Computed values

Calculations on the point defect Ga_Pt in Ag₃Pt [#187] (on 1 of 9 sublattice sites) with hybrid DFT (HSE06) (remark: doubtful: it includes the strain energy of another functional's geometry) yield a substitution energy E_sub of -0.65 eV. With hybrid DFT (HSE06), we obtain for the point defect P_Cu in Cu₃AsS₄ [#215] (on 1 of 12 sublattice sites) (remark: doubtful: it includes the strain energy of another functional's geometry) a substitution energy E_sub of 1.43 eV. Calculations on the point defect Li_Mg in Co₂MgB₂ [#139] (on 1 of 5 sublattice sites) with DFT (r2SCAN) yield a substitution energy E_sub of 0.50 eV. Calculations on the point defect Zn_Al (site 2 of 7) in Al₇InAs₈ [#160] (on 1 of 21 sublattice sites) with DFT (r2SCAN) yield a substitution energy E_sub of 1.24 eV. Calculations on Ga substituting for B in Ca3IrNi6B2 [C2/m] (1 in 6) with PET-MAD-S 1.6 (machine-learned potential) yield a substitution energy E_sub of 1.28 eV. Calculations on the point defect Au_As (6-fold site) in α-As₂Te₃ [#12] (on 1 of 12 sublattice sites) with r2SCAN+rVV10 yield a substitution energy E_sub of 0.62 eV. Calculations on the point defect Ge_Ga (site 1 of 2) in Ga₄CaO₇ [#15] (on 1 of 8 sublattice sites) with DFT (r2SCAN) yield a substitution energy E_sub of 2.62 eV. With MACE-MPA-0 (machine-learned potential), we obtain for the point defect Hg_Au in AuMoV₂ [#123] (on 1 of 8 sublattice sites) a substitution energy E_sub of 0.63 eV. With vdW-DF-cx, we obtain for Zr substituting for Bi (site 1 of 2) in rhombohedral BaBiO3 [R-3] (1 in 8) (remark: doubtful: it includes the strain energy of another functional's geometry) a substitution energy E_sub of -7.21 eV. With DFT-PBEsol, we obtain for the point defect Li_Cu in delafossite CuYO₂ [#166] (on 1 of 13 sublattice sites) a substitution energy E_sub of -2.04 eV. With BEEF-vdW, we obtain for the point defect Rh_Co (next to 5 Hf and 2 Zr) in Co₂ZrHf₃ [#26] (on 1 of 8 sublattice sites) a substitution energy E_sub of -0.82 eV. Calculations on the point defect Ni_Co in Ga₄CoBa [#51] (on 1 of 4 sublattice sites) with hybrid DFT (HSE06) yield a substitution energy E_sub of -0.99 eV. With hybrid DFT (HSE06), we obtain for Zr substituting for Ti in SnB2TiO6 [R-3] (1 in 4) (remark: doubtful: the cells may differ in a second way, such as a distortion that only some of them made, so their differences needn't come from the stated change) a substitution energy E_sub of -1.29 eV. Calculations on the point defect Ti_Mo in D019 Ir₃Mo (on 1 of 6 sublattice sites) with DFT-PBEsol yield a substitution energy E_sub of -1.83 eV. Calculations on the point defect Ta_Al in AlWO₄ [#12] (on 1 of 6 sublattice sites) with DFT (LDA) (remark: doubtful: it includes the strain energy of another functional's geometry) yield a substitution energy E_sub of 1.78 eV. With DFT-PBEsol, we obtain for the point defect Pb_Sb in Y₅Sb₃ [#193] (on 1 of 12 sublattice sites) a substitution energy E_sub of 1.08 eV. With MACE-MPA-0 (machine-learned potential), we obtain for K substituting for Ba (site 2 of 2) in Ba3ScZr2O9 [P-3m1] (1 in 6) a substitution energy E_sub of 4.44 eV. With BEEF-vdW, we obtain for the point defect Fe_Pt in B20 AlPt [#198] (on 1 of 16 sublattice sites) (remark: doubtful: it includes the strain energy of another functional's geometry) a substitution energy E_sub of 1.84 eV. Calculations on Rh substituting for Co in ScCoSn4 [Fmmm] (1 in 4) with WC (remark: doubtful: it includes the strain energy of another functional's geometry) yield a substitution energy E_sub of -1.15 eV. Calculations on Bi substituting for Mg (next to 2 S and 2 Te) in Mg3Zn3S2Te4 [P1] (1 in 9) with DFT (r2SCAN) yield a substitution energy E_sub of 3.38 eV. Calculations on the point defect Ni_Pd in InPdCoHf [#216] (on 1 of 8 sublattice sites) with DFT-PBEsol yield a substitution energy E_sub of 0.40 eV. Calculations on the point defect Mn_Fe in NiFeSr₂O₆ [#225] (on 1 of 4 sublattice sites) with DFT-PBEsol (remark: doubtful) yield a substitution energy E_sub of -1.01 eV. With SevenNet-0 (machine-learned potential), we obtain for Be substituting for Al in CuAlTe2 [I-42d] (1 in 8) a substitution energy E_sub of 0.38 eV. With MS-B86bl, we obtain for the point defect Mo_Ta in TaLaCa₂O₆ [#148] (on 1 of 7 sublattice sites) (remark: doubtful: it includes the strain energy of another functional's geometry) a substitution energy E_sub of 3.90 eV.